First-principles data

crystal  symmetry  system  method  remark  result
trigonal Ta2N (ditantalum nitride)  P-31m  Ni diffusion by exchange with a vacancy, occupying the Ta lattice site, associated with a missing Ta atom  DFT (r2SCAN)  -  Bader charge of Ni in the lowest-energy configuration 0.05 e; magnetic moment of Ni in the lowest-energy state 0.0 Bohr magnetons; ΔV_rel (ground state) -7.2 Å3; minimum Ni-N distance in the ground state 1.94 Å
excess Ni atom in non-crystalline Ni60Nb40  -  atom relaxed after insertion at the largest voids, unweighted mean over sites  DFT (r2SCAN)  a learned potential made the glass  Bader charge of Ni at the saddle point of the lowest-barrier hop -0.58 e; Bader volume of Ni at the saddle point of the lowest-barrier hop 12.8 Å3; magnetic moment of Ni at the saddle point of the lowest-barrier hop 0.0 Bohr magnetons; distance from Ni to its nearest atom at the easiest hop's saddle 2.29 Å